We ran r²SCAN on Ti₄VMn₅ (space group P4/mmm) and found that its mean combined spin moment of each V atom and the polarization it induces is 1.98 μB.